According to r2SCAN, the (10-10) surface of Sc6RhTe2 (P-62m) has a surface energy of 0.77 J/m².